DFT results

1. Ta4N5 (I4/m), DFT-r2SCAN optimised crystal structure: r2SCAN + Boltzmann transport with a constant mean free path (remark: this method missed its lab check; so anisotropic that a polycrystal's value can lie far from the mean) initial slope dρ_H/dB of the ordinary Hall resistivity for B ∥ a at 295 K (negative if electron-like) -2.36 ×10⁻¹⁰ m³/C, low-field ordinary Hall coefficient RH at 295 K for B ∥ c -13.9 ×10⁻¹⁰ m³/C, directional mean of the ordinary Hall coefficient for ωcτ ≪ 1 at 295 K (RH < 0 for electrons) -6.21 ×10⁻¹⁰ m³/C
2. wurtzite indium(III) nitride, point defect P_In, each chemical potential set to the energy per atom of the pure element: r2SCAN with HSE06 band edges (remark: an unsure finite-size correction; not checked against measurements) energy of defect formation with the Fermi level at the gap centre -2.78 eV, most stable charge state with the Fermi level at midgap 2 e
3. a-InGaZnO4 (low density, 5.53 g/cc), In atom (bonded to 6 O; 2.89 Å from the defect) at an O vacancy (charge 0; the missing O was bonded to 2 In, 1 Ga and 1 Zn; nearest metals Ga at 1.4 Å, Zn at 1.6 Å, In at 2.5 Å, In at 2.9 Å and Ga at 3.1 Å): r²SCAN (remark: such values missed their lab check, which had only other elements; a learned potential made the glass) indium-115 quadrupolar coupling C_Q 240 MHz, quadrupole asymmetry parameter η 0.56
4. gaseous NH2, name: amino radical: ωB97X-D3(BJ) zero-point vibrational energy (ZPVE) 0.522 eV
5. amorphous In-Ga-Zn oxide (In:Ga:Zn = 1:3:6), O atom (bonded to 1 Ga and 2 Zn; 2.66 Å from the defect) at interstitial H (charge -1; as a hydroxyl; nearest metals Zn at 2.4 Å, Zn at 2.5 Å, Ga at 2.8 Å, Ga at 2.9 Å and Zn at 2.9 Å): LAK on r2SCAN geometries (remark: such values missed their lab check; a learned potential made the glass; it may ionize in a larger cell; metals trap two of the electrons, and in HSE06 such forms are almost never as stable as charge +1) nuclear quadrupole coupling constant C_Q of ¹⁷O 4.55 MHz
6. surface reaction [Ru(CH3C(O)CHC(CH2)O)(acac)]_ad → [Ru(acac)]_ad + [CH3C(O)CHC(CH2)O]_ad on the (0001) facet of Ru, acac: acetylacetonate: rev-vdW-DF2 (remark: this method missed its lab check; the barrier may be too low, as DFT didn't follow the whole path; DFT didn't follow the whole path; an earlier saddle may be higher) transition-state energy relative to the adsorbed reactant 1.27 eV
7. HfI4 on a free-standing MoS2 monolayer, adsorbed without dissociation, 0.72/nm²: r2SCAN+rVV10 (remark: not checked against measurements) adsorption energy, defined as E(adsorbate/surface) − E(surface) − E(free adsorbate) -0.56 eV
8. silicon dioxide (SiO2), O primary knock-on atom (PKA), low-quartz structure, struck atom bound to 2 Si, 0 K box of 180 atoms, launched with 39.1 eV of kinetic energy ca. 3° off the [11-20] direction and 22° off a direct hit on a bonded atom, O lying 4.9 Å ahead at a lateral offset of 0.3 Å, one simulation: r2SCAN molecular dynamics distance of the primary knock-on atom (PKA) from its initial position at 314.23 fs 4.22 Å, distance of the primary knock-on atom (PKA) from its initial position at 468.65 fs 3.62 Å
9. gaseous PCl2(OtBu), name: (tert-butoxy)dichlorophosphine: binary-encounter-Bethe (BEB) theory on Hartree-Fock orbitals with an ωB97M-V threshold (remark: not checked against measurements) total electron-impact ionization cross section Q_ion(70 eV) 20.1 Å², total electron-impact ionization cross section Q_ion(100 eV) 19.7 Å², total electron-impact ionization cross section Q_ion(200 eV) 15.7 Å², total electron-impact ionization cross section Q_ion(500 eV) 9.20 Å², total electron-impact ionization cross section Q_ion(1000 eV) 5.57 Å²
10. Si(100)-(2×1) with H-Si-Si-H surface dimers (one H per dimer atom), SiHCl3 adsorbed, 10 Pa gas pressure, 1.18 nm² cell: transition-state theory on HSE06-D3(BJ)//r2SCAN+rVV10 (remark: not checked against measurements) common logarithm of the fraction of sites occupied by the intact molecule at equilibrium at 250 °C, disregarding reactions -8.3
11. gas-phase conversion of MoO2I2 to MoO2(NH2NH)I via protonolysis by N2H4 with release of HI: PW6B95-D3(BJ)//ωB97X-D3(BJ) (remark: the same calculation in ωB97M-V missed its lab check on activation energies) enthalpy of the singlet transition state for step 2 of 2 relative to the separated reactants at 298 K 5.4 kJ mol⁻¹
12. transition state of the gas-phase reaction Si(CH3)2(N(CH3)2)2 + Si(OH)(NH2)3 → Si(CH3)2(N(CH3)2)(OSi(NH2)3) + HN(CH3)2, singlet path; second reactant: a molecular model of a silanol on nitride; surface modeled: silicon nitride: ωB97X-D3(BJ) r_H–N (forming bond) 1.06 Å, H–N Mayer bond order (forming bond) 0.79